Calculated properties

Calculations on a Mo dopant on an Al site (Mo$_{\mathrm{Al}}$) in wurtzite AlN (charge 0, spin 1/2, about Cs symmetry, nucleus: Al with 4 N at 1.87 to 1.89 Å, 3.19 Å from the atom with the most spin, mean of 2 alike) with r2SCAN on HSE06 geometries (remark: the ground state is unsure) yield a ²⁷Al quadrupolar coupling constant of -1.84 MHz and a spin-up minus spin-down electron count in the atom's Voronoi cell of 0.005 electrons.
With HSE06, we obtain for Bi on Al's site in α-Al2O3 in R-3c (charge +1, spin 1/2, about C3 symmetry, nucleus: Al with 6 O at 1.84 to 1.98 Å, 3.23 Å from the atom with the most spin, mean of 3 alike) a ²⁷Al quadrupolar coupling constant of 3.21 MHz, a η of 0.69, a spin-up minus spin-down electron count in the atom's Voronoi cell of 0.000 electrons, a l = 0 projected spin population in the atom's PAW sphere of -0.001 electrons and a PAW-sphere p spin population of the atom of -0.001 electrons.